First-principles data

Compound & Space group & Functional & Remark & Mixing energy relative to Ir$_5$Ni and Ir$_5$Co in the P4/mmm structure [meV/atom] \\
\hline
Ir-Co-Ni compound Ir$_{10}$CoNi & No. 139 & HSE06 & doubtful & -25.76 \\